Computed values

| Compound | Space group | Method | E_form [eV atom⁻¹] |
|---|---|---|---|
| Na4SrP2 | R-3m | PET-MAD-S 1.6 (machine-learned potential) | -0.66 |
| PbGe8Si3 | P3m1 | PET-OMAD-S (machine-learned potential) | 0.11 |